According to transition-state theory on ωB97M-V//r²SCAN+rVV10, the etch step (*O)2(*SiH)SiH + HCl(g) → (*O)2SiHCl + *SiH2 (HCl breaking the Si-Si dimer bond; O inserted in two of its back bonds) on (2×1) Si(100) with H on every dimer atom, one each (surface area of 1.18 nm² per cell) (remark: r2SCAN+rVV10 missed its lab check on barriers) has a log10(rate/s⁻¹) per free site, from the gas at 1 Torr and 25 °C of -18.6, a log10(rate/s⁻¹) per free site, from the gas at 1 Torr and 250 °C of -9.3, a log10(rate/s⁻¹) per free site, from the gas at 1 Torr and 600 °C of -4.2 and a log10 of the surface reaction rate constant in s⁻¹ at 25 °C, from the adsorbed state of -11.4.
According to transition-state theory on ωB97M-V//r²SCAN+rVV10 with a CCSD(T) cluster correction, the reaction AsH3(g) + H* → AsH2* + H2(g) (exchange with a surface group; the two bonds swap partners) at a surface Ge atom next to Si on H-passivated Si(001)-(2×1) (A = 2.36 nm² per surface cell) (remark: not checked against measurements) has a log10(rate/s⁻¹) per free site from the gas at 1 Torr, 400 °C of -12.3, a log10(rate/s⁻¹) per free site from the gas at 1 Torr, 600 °C of -8.7, a log10(rate/s⁻¹) per free site from the gas at 1 Torr, 800 °C of -6.4, a log10(rate/s⁻¹) per free site from the gas at 1 Torr, 1000 °C of -4.8 and a log10 of the surface reaction rate constant in s⁻¹, starting from the adsorbed state, at 400 °C of -4.3.
At the transition-state theory on HSE06-D3(BJ)//r²SCAN+rVV10 with a CCSD(T) cluster correction level, the etch step (*O)2SiF2 + FNO(g) → (*O)SiF3 + *ONO (FNO breaking the Si-O back bond) on geminal-silanol-terminated α-quartz SiO2(0001) (9.7 OH nm⁻²) (simulation cell of 1.44 nm²) (remark: r2SCAN+rVV10 missed its lab check on barriers; a lower path may exist) shows a log10(r/s⁻¹) for barrier crossing per vacant site from the gas at 1 Torr and 25 °C of -12.8, a log10(r/s⁻¹) for barrier crossing per vacant site from the gas at 1 Torr and 250 °C of -7.2, a log10(r/s⁻¹) for barrier crossing per vacant site from the gas at 1 Torr and 600 °C of -4.0, a log10 k (k in s⁻¹, reaction from the adsorbed state, 25 °C) of -7.1, a log10 k (k in s⁻¹, reaction from the adsorbed state, 250 °C) of 0.6 and a log10 k (k in s⁻¹, reaction from the adsorbed state, 600 °C) of 4.7.
At the transition-state theory on RPBE//r²SCAN+rVV10 level, the reaction N-SiH2I* + NH2 → N-SiHI* + NH3 (hydrogen abstraction by a radical; following N-H* + SiH2I2 → N-SiH2I* + HI; the grafted Si is bonded to one NH of the surface) on β-Si3N4(0001) with 6.0 NH2 and 6.0 NH per nm² (1.50 nm² cell) (remark: not checked against measurements) shows a log10(r/s⁻¹) per free site from the gas at 1 Torr and 100 °C of 2.8, a log10(r/s⁻¹) per free site from the gas at 1 Torr and 200 °C of 2.9, a log10(r/s⁻¹) per free site from the gas at 1 Torr and 300 °C of 3.0 and a log10(r/s⁻¹) per free site from the gas at 1 Torr and 400 °C of 3.1.